Computed values

structural model 2 of SiO2 on (001)-oriented Si, Si atom (bonded to 4 Si at 2.39 to 2.56 Å; 1.4 Å from the defect's centre; 1.0 Å into the Si from the interface) at an O vacancy (charge 0; 0.2 Å into the amorphous SiO2 from the interface) in a stack by HSE06 ΔSCF (remark: atoms' shifts narrowly missed their lab check; one small model of the interface; the frozen core made Si's shifts 12% too large in test molecules) → Si 2p binding energy shift with respect to the same atom without the defect -0.69 eV